Calculated properties

Task: estimate the r2SCAN+rVV10 result for Ni3In2Bi5 (space group P2/m).
Answer: atomic volume 25.2 Å^3/atom

Task: estimate the r2SCAN+U result for NiCoIr2O6 (space group Pmn21, #31).
Answer: atomic volume 10.2 Å^3/atom

Q: What does r2SCAN+rVV10 give for Mg3AgSb3 (space group P3m1, #156)?
A: The atomic volume is 25.4 Å^3/atom.

Task: estimate the r2SCAN+U+rVV10 result for Li7MgMn6Se7Br7 (space group P3).
Answer: atomic volume 25.4 Å^3/atom

Task: estimate the HSE result for Na2HfS3 (space group C2/c, #15).
Answer: atomic volume 20.9 Å^3/atom

Q: What does r²SCAN give for Ge2N (space group P21/c, #14)?
A: The atomic volume is 17.1 Å^3/atom.

Q: What does r2SCAN+rVV10 give for La2GaP3 (space group Pnma) (no spin)?
A: The atomic volume is 23.2 Å^3/atom.

Task: estimate the r2SCAN+rVV10 result for Bi4Te5 (space group P-3m1).
Answer: atomic volume 35.1 Å^3/atom